* thermal ALD recipe for Ir on Ir(111) (Ir(Me-amd)(CO)<sub>2</sub> pulse, purge, N<sub>2</sub>H<sub>4</sub> pulse, purge), doses: 10 Pa for 2 s then 100 Pa for 10 s, with 5 s purges, Me-amd: N,N'-dimethylacetamidinate: a mean-field microkinetic model on rev-vdW-DF2 (worse than guessing on published processes) (remark: this model missed its lab check; the model has no sink for the precursor's carbon, so any that stays limits growth; no growth of Ir, with solid C favoured; that may be false, as this functional puts deposition too far uphill) net number of Ir atoms deposited per unit area per cycle at 100 °C 0.017 atoms/nm²